rev-vdW-DF2 gives the reaction MoH2Cp2(g) + 5 HCHO(g) → Mo(s) + 5 C2H2(g) + 5 CO(g) + 6 H2(g) (remark: this method missed its lab check, putting depositions too far uphill) a reaction energy (electronic) of 12.80 eV, a Δ_rG at 200 °C, p_i = 1 bar for every gas of 4.53 eV, a Δ_rG at 300 °C, p_i = 1 bar for every gas of 3.08 eV and a Δ_rG at 400 °C, p_i = 1 bar for every gas of 1.62 eV.

rev-vdW-DF2 predicts that the reaction RhCl(PF3)2(g) + 2 N2O(g) → Rh(s) + 2 POF3(g) + 1/2 Cl2(g) + 2 N2(g) (remark: this method missed its lab check, putting depositions too far uphill) has a reaction energy (electronic) of -5.35 eV, a Δ_rG at 200 °C, p_i = 1 bar for every gas of -6.30 eV, a Δ_rG at 300 °C, p_i = 1 bar for every gas of -6.47 eV and a Δ_rG at 400 °C, p_i = 1 bar for every gas of -6.64 eV.

RPBE//rev-vdW-DF2 predicts that the overall reaction RuF5(g) + (5/2) SiH(CH3)3(g) → Ru(s) + (5/2) SiF(CH3)3(g) + (5/2) HF(g) (remark: this method missed its lab check, putting depositions too far uphill) has a reaction energy (electronic) of -7.27 eV, a Δ_rG at 200 °C, p_i = 1 bar for every gas of -7.93 eV, a Δ_rG at 300 °C, p_i = 1 bar for every gas of -8.09 eV and a Δ_rG at 400 °C, p_i = 1 bar for every gas of -8.26 eV.